First-principles data

We ran rev-vdW-DF2 on AuSn₅P₄(001) (No. 139) (t_film = 13.8 Å) and found that its work function is 4.31 eV.

When MnNiCu₂ (No. 139) is calculated with MACE-MPA-0 (machine-learned potential) (remark: without LO-TO splitting), the highest zone-center phonon frequency is 245 cm-1.